When a (100)-oriented film of AgBS₂ (thickness t ≈ 13 Å (ordered-cell indices), Te substitution at the outermost S sites) is calculated with DFT (PBEsol), the IP is 5.1 eV. When a neutral Y self-interstitial in Y₂Ge₃ (space group Immm) (simulation box of 25 atoms) is calculated with hybrid DFT (HSE06), the DOS near EF (about ±0.4 eV) is 0.359 states/eV per atom. We ran PBEsol+DMFT on Sr₂CuS₂O (space group Immm) and found that its calculated bandgap is 0.0 eV. We ran rSCAN on the (1 0 0) HfGeO₄ surface (space group P4̄2₁m) (4.6 Å thick) and found that its CBM depth below vacuum is 4.7 eV.